r²SCAN+rVV10 predicts that the band of the Si-H stretch of SiH bonded to three Si (3 modes per cell) at the reacting site after the step AsH3(g) → AsH2* + H* (at two bonded surface atoms (bare Si and bare Si)) on Si(110) covered with hydrogen except at the reacting site (1.3 nm² cell) (remark: not checked against measurements; this method's intensities are noisy on Si and Ge, and weak ones by twofold or more; the product may have lower forms) has an integrated IR absorption intensity per cell, polarised along the surface normal of 19 km/mol.
rev-vdW-DF2 predicts that the band of the Si-O stretch of O bonded to Hf and Si (mixed with the motion of the slab's own bonds; one mode per cell) at the reacting site after the step HfCl4 → HfCl3* + Cl* on bare α-quartz SiO2(0001), closed by siloxane bridges (1.4 nm² cell) (remark: not checked against measurements; the product may have lower forms) has an integrated IR absorption intensity per cell, polarised along the surface normal of 200 km/mol.